MgZnO2 (Pmmn) was studied in PBEsol+D3(BJ), where its calculated band gap E<sub>g</sub> equals 2.33 eV. Experiment gives Mg0.5Zn0.5O (alloy) a band gap of 4.5 eV (film, metastable solid solution).

Within HSE, CaCuMgSi<sub>2</sub> (No. 119) is found to have a calculated band gap E<sub>g</sub> of 0.00 eV.

Ag<sub>3</sub>Cd<sub>2</sub>BiO<sub>6</sub> (No. 12) (biaxially strained by -3% in the (010) plane, cell otherwise fixed) was studied in GGA-PBEsol, where its calculated band gap E<sub>g</sub> equals 0.00 eV.

Within DD-RSH-CAM+SOC, Cd<sub>2</sub>SnGeP<sub>4</sub> (No. 82) (+1.2% equibiaxial strain in (100)) is found to have a calculated band gap E<sub>g</sub> of 1.28 eV.

Within HISS+SOC, ordered Cd0.25Mg0.75Te0.25S0.25Se0.5 (Amm2) is found to have a calculated band gap E<sub>g</sub> of 2.27 eV.

La2NiP2 (I4/mmm) (-1.5% biaxial strain in the (100) plane) was studied in r2SCAN-L, where its calculated band gap E<sub>g</sub> equals 0.00 eV.

Ti<sub>3</sub>Au<sub>2</sub>NiGaAl<sub>2</sub> (No. 38) was studied in HSE12s, where its calculated band gap E<sub>g</sub> equals 0.00 eV.

TiNiSi<sub>4</sub> (No. 123) (-1.6% equibiaxial strain in (100)) was studied in SCAN+rVV10, where its calculated band gap E<sub>g</sub> equals 0.00 eV.

TiAuIn (No. 216) (+3% equibiaxial strain in (001)) was studied in HSE, where its calculated band gap E<sub>g</sub> equals 0.56 eV.

LaPdPb (No. 186) was studied in GGA-PBEsol, where its calculated band gap E<sub>g</sub> equals 0.00 eV.

Within PBEsol+D3(BJ), C<sub>6</sub>H<sub>4</sub>ClNO<sub>2</sub> (No. 1) (external pressure of 3 GPa) is found to have a calculated band gap E<sub>g</sub> of 2.93 eV.

Within HISS+SOC, MgAgCu (P4/nmm) is found to have a calculated band gap E<sub>g</sub> of 0.00 eV.

LaRhP (No. 194) was studied in TM, where its calculated band gap E<sub>g</sub> equals 0.00 eV. As measured, LaRhP (phase not stated) has a band gap of 0 eV (a metal, no gap).

Sc2Tl2SSe3 (P3m1) was studied in ωB97X, where its calculated band gap E<sub>g</sub> equals 4.91 eV.

Within HSE06+D3(BJ), W3MoS4O4 (Pm) (-2% uniaxial strain along [100]) is found to have a calculated band gap E<sub>g</sub> of 1.41 eV.

Within HSE06+D3(BJ), PdPtSn<sub>2</sub>S<sub>8</sub> (No. 2) (+1.2% equibiaxial strain in (100)) is found to have a calculated band gap E<sub>g</sub> of 0.98 eV.

Within r2SCAN-L, NbPtIn (No. 216) is found to have a calculated band gap E<sub>g</sub> of 0.52 eV.

B<sub>3</sub>N<sub>2</sub>P (No. 21) was studied in LC-ωPBE, where its calculated band gap E<sub>g</sub> equals 7.51 eV.

NaGeP (No. 160) was studied in HSE, where its calculated band gap E<sub>g</sub> equals 1.16 eV.

Within HSE, HfMoS<sub>4</sub> (No. 15) is found to have a calculated band gap E<sub>g</sub> of 0.00 eV.

TaRu<sub>3</sub> (No. 139) (lattice fixed to that of WRu<sub>3</sub>) was studied in HSE, where its calculated band gap E<sub>g</sub> equals 0.00 eV.

Within HSE, SrRh<sub>2</sub>B<sub>2</sub>N (No. 139) (external pressure of 10 GPa) is found to have a calculated band gap E<sub>g</sub> of 0.00 eV.

La2Cu2Zn (Immm) was studied in HSE, where its calculated band gap E<sub>g</sub> equals 0.00 eV.

Within HSE, W2GeSi3 (P4/nmm) is found to have a calculated band gap E<sub>g</sub> of 0.00 eV.

Within PBEsol0, HfTi2Ru3Al6 (Imm2) is found to have a calculated band gap E<sub>g</sub> of 1.37 eV.

Ga2AlN2P (Imm2) (+1% biaxial strain in the (100) plane) was studied in r²SCAN, where its calculated band gap E<sub>g</sub> equals 0.39 eV.

Within GGA-PBEsol, Au<sub>2</sub>CdZn<sub>3</sub>AlGaS<sub>8</sub> (No. 1) is found to have a calculated band gap E<sub>g</sub> of 1.15 eV.

Ga<sub>4</sub>N<sub>2</sub>PAs (No. 121) was studied in LDA, where its calculated band gap E<sub>g</sub> equals 0.00 eV.

Ga4Sn2TeS (I-4) was studied in HSE, where its calculated band gap E<sub>g</sub> equals 0.53 eV.

Within HSE, AlBAsSb (Pmm2) (-1% biaxial strain in the (001) plane) is found to have a calculated band gap E<sub>g</sub> of 0.00 eV.

Na<sub>2</sub>Li<sub>2</sub>SrP<sub>2</sub> (No. 166) was studied in r²SCAN, where its calculated band gap E<sub>g</sub> equals 1.52 eV.

Within r²SCAN, LiSO3F (C2/m) is found to have a calculated band gap E<sub>g</sub> of 6.88 eV.